First-principles data

PrYAl4 (F-43m), +1% (001) biaxial strain by PBE → calculated band-gap energy 0.00 eV
SnSi5Ge6 (Pmm2), uniaxial strain ε = -0.75% along [010] by GFN1-xTB (tight binding) → calculated band-gap energy 0.29 eV
Ga2In3N4As (Imm2) by PBEsol → calculated band-gap energy 0.00 eV
zinc-blende MgSe (F-43m) by HSE06@PBE → calculated band-gap energy 3.42 eV [expt.: band gap = 4.05 eV (zinc blende, 300 K)]
wurtzite GaAs (P63mc) by rSCAN → calculated band-gap energy 0.92 eV [expt.: GaAs (phase not stated): band gap = 1.43 eV (low-temperature grown)]
RuCoSnAl (P4mm), +2% biaxial strain parallel to (001), zero out-of-plane strain by PBEsol → calculated band-gap energy 0.00 eV
ordered Hf0.25Ti0.75O2 (Cmmm) by HSE06 → calculated band-gap energy 3.46 eV
Si6GeC5 (P31m), uniaxial strain ε = +3% along [11-20] by LAK → calculated band-gap energy 1.80 eV
trigonal Te (P3_121), +1% (0001) biaxial strain by HSE06 → calculated band-gap energy 0.70 eV [expt.: unstrained Te (hexagonal, P3121): band gap = 0.34 eV]
In8GeSiO16 (P-1) by PBE → calculated band-gap energy 1.10 eV
tetragonal PbTiO3, +3% biaxial strain parallel to (110), zero out-of-plane strain by GW (G₀W₀@LDA) → calculated band-gap energy 3.28 eV
InB3Sb4 (P-43m) by HSE06 → calculated band-gap energy 0.00 eV